Simulation summary

SiH2F2 on Si-terminated TaSi2(10-12) was studied in rev-vdW-DF2, where its shortest Si–Ta bond length between adsorbate and surface equals 2.67 angstrom, its nearest-neighbor distance from adsorbate Si to surface Si equals 2.69 angstrom, its shortest H–Ta bond length between adsorbate and surface equals 1.89 angstrom, its F-Si bond length of the adsorbed species equals 1.62 angstrom and its longest Si–H bond in the adsorbed species equals 1.69 angstrom.

SiHCl3 on a distorted clean cubic TaN(100) surface (not dissociated, surface concentration 0.65E14 cm-2) was studied in r2SCAN+rVV10 (remark: partly dissociated, with a bond stretched by over 18%; the thin slab distorts; the surface is metastable, as it has a lower form; at best metastable, as a reacted form is lower in r2SCAN+rVV10), where its shortest bond from adsorbate Si to surface Ta equals 2.72 angstrom, its shortest bond from adsorbate Cl to surface Ta equals 2.52 angstrom, its largest Δd(Si-Cl) on adsorption equals 0.421 angstrom and its largest Δd(Si-H) on adsorption equals 0.022 angstrom.